Computed values

- ZrCoRuSi₂ (I4̄m2, #119): DFT (r2SCAN) imaginary part of the interband dielectric function at 3 eV 12, imaginary part of the interband dielectric function at 5 eV 10
- ZrCoIrAl (F4̄3m, #216): DFT (r2SCAN) imaginary part of the interband dielectric function at 0.5 eV 31, imaginary part of the interband dielectric function at 0.75 eV 29, imaginary part of the interband dielectric function at 1 eV 14, imaginary part of the interband dielectric function at 1.25 eV 11, imaginary part of the interband dielectric function at 1.5 eV 9.9, imaginary part of the interband dielectric function at 2 eV 13
- Pd₄Au₃Pb (I4/mmm, #139): DFT (r2SCAN) imaginary part of the interband dielectric function at 0.5 eV 65, imaginary part of the interband dielectric function at 0.75 eV 37, imaginary part of the interband dielectric function at 1 eV 36, imaginary part of the interband dielectric function at 1.25 eV 32, imaginary part of the interband dielectric function at 1.5 eV 23, imaginary part of the interband dielectric function at 2 eV 18
- Ti₅NbRu₄ (P4/mmm, #123): DFT (r2SCAN) imaginary part of the interband dielectric function at 0.5 eV 55, imaginary part of the interband dielectric function at 0.75 eV 39, imaginary part of the interband dielectric function at 1 eV 27, imaginary part of the interband dielectric function at 1.25 eV 26, imaginary part of the interband dielectric function at 1.5 eV 25, imaginary part of the interband dielectric function at 2 eV 36